cubic Ca2ZrTiO6 [Fm-3m]; PBEsol; cell volume per atom 12.5 Å³ per atom
Sr2YTaF12 [C222]; LDA; cell volume per atom 13.4 Å³ per atom